First-principles data

r2SCAN+rVV10 gives a surface O atom (bonded to 2 Hf, and to Hf of the adsorbate; 1.5 Å below the adsorbate-free surface's top heavy atom) beside the adsorbed product of the step O-H* + O-Hf(C5H5)(NMe2)2* → (O)2Hf(C5H5)(NMe2)* + HNMe2 (earlier: HfCp(NMe2)3 binds at O-H and loses NMe2 as HNMe2) on amorphous HfO$_{2}$ with 6.7 OH groups/nm² (coverage 0.84 × 10¹⁴ cm⁻²) (remark: one small patch, and a learned potential made the glass; the product may have lower forms) a shortest O–Hf bond length of 2.04 Å, a longest O–Hf bond length of 2.23 Å and a length of the O-Hf bond to the adsorbed species of 2.10 Å.